First-principles data

At the HSE06 hybrid DFT level, a nearest-neighbor Ti_Hf–V_O pair in ferroelectric orthorhombic hafnium(IV) oxide (charge +1, spin 1/2, on the O site with 4 Hf at a mean 2.18 Å, about C1 symmetry, nucleus: O with 1 Ti at 1.91 Å and 2 Hf at 2.12 to 2.13 Å, 1.91 Å from the atom with the most spin) (remark: the electron may be partly the host's own) shows an isotropic ¹⁷O HFCC of 4.53 MHz, a ¹⁷O dipolar hyperfine coupling T (A∥ = a_iso + 2T) of -0.82 MHz, a ¹⁷O C_Q of 1.63 MHz, a quadrupole asymmetry parameter of 0.56, an atomic spin population (Voronoi partitioning) of -0.002 electrons and a N_s↑ − N_s↓ in the atom's PAW sphere of -0.001 electrons.